With PBE+D3(BJ), we obtain for a 2D slab of InS (parallel bilayer, S-on-In stacking) a bilayer E_bind per unit area of 0.289 J m⁻².